DFT results

Fe1 Ga4 Mn4 Ni4 Ru3 (space group P-43m, #215), +1.5% strain along the [111] axis, no transverse cell relaxation | r²SCAN | mean nearest-neighbour distance: 2.514 Å | d<sub>min</sub>(Ni–first shell): 2.515 Å | distance from Ni to its farthest first-shell neighbor: 2.939 Å
Co1 Pd5 (space group R32, #155) | PBEsol | V/N: 14.1 Å³ per atom
Y2Zr2BiSb (space group I4mm) | PBEsol | V/N: 25.0 Å³ per atom
Au2 Mo1 (space group P6/mmm, #191) | PBEsol | magnetic moment: 0.09 μB/atom